Simulation summary

WSTe/MoSe2 heterobilayer by HSE06 with r²SCAN's spin-orbit shift => theoretical band gap of MoSe2 1.795 eV, theoretical band gap of WSTe 1.649 eV
Mo0.25W0.75S2 on WSTe by HSE06 with r²SCAN's spin-orbit shift => theoretical band gap of WSTe 1.649 eV, theoretical band gap of Mo0.25W0.75S2 2.048 eV
ZrNBr/phosphorene heterobilayer by HSE06 with r²SCAN's spin-orbit shift => theoretical band gap of phosphorene 1.554 eV, theoretical band gap of ZrNBr 2.579 eV
GaS/SnSe heterobilayer by HSE06 with r²SCAN's spin-orbit shift => theoretical band gap of SnSe 1.510 eV, theoretical band gap of GaS 3.297 eV
MoTeS/SbI3 heterobilayer by HSE06 with r²SCAN's spin-orbit shift => theoretical band gap of SbI3 2.416 eV, theoretical band gap of MoTeS 1.490 eV
ZrSSe/MoSTe heterobilayer by HSE06 with r²SCAN's spin-orbit shift (remark: unreliable, as it has next to no gap) => theoretical band gap of MoSTe 1.490 eV, theoretical band gap of ZrSSe 1.376 eV
HfSeS/W0.25Mo0.75Te2 heterobilayer by HSE06 with r²SCAN's spin-orbit shift => theoretical band gap of W0.25Mo0.75Te2 1.328 eV, theoretical band gap of HfSeS 1.411 eV
TeO2/WS2 heterobilayer by HSE06 with r²SCAN's spin-orbit shift => theoretical band gap of WS2 2.044 eV, theoretical band gap of TeO2 3.665 eV
ZrSeS/PtSeTe heterobilayer by HSE06 with r²SCAN's spin-orbit shift (remark: unreliable, as it has next to no gap) => theoretical band gap of PtSeTe 1.131 eV, theoretical band gap of ZrSeS 1.376 eV
MoTeS on HfSe2 by HSE06 with r²SCAN's spin-orbit shift => theoretical band gap of HfSe2 1.132 eV, theoretical band gap of MoTeS 1.490 eV
InSe on ZrNCl by HSE06 with r²SCAN's spin-orbit shift => theoretical band gap of ZrNCl 2.881 eV, theoretical band gap of InSe 2.388 eV
PbFI/WSe2 heterobilayer by HSE06 with r²SCAN's spin-orbit shift => theoretical band gap of WSe2 1.720 eV, theoretical band gap of PbFI 2.774 eV
SnS on WSTe by HSE06 with r²SCAN's spin-orbit shift => theoretical band gap of WSTe 1.649 eV, theoretical band gap of SnS 2.126 eV
In2Se3-up on SnSe by HSE06 with r²SCAN's spin-orbit shift (remark: unreliable, as it has next to no gap) => theoretical band gap of SnSe 1.510 eV, theoretical band gap of In2Se3-up 1.504 eV
WSeS/SbI3 heterobilayer by HSE06 with r²SCAN's spin-orbit shift => theoretical band gap of SbI3 2.416 eV, theoretical band gap of WSeS 1.904 eV
HfSSe/PtTeSe heterobilayer by HSE06 with r²SCAN's spin-orbit shift => theoretical band gap of PtTeSe 1.131 eV, theoretical band gap of HfSSe 1.411 eV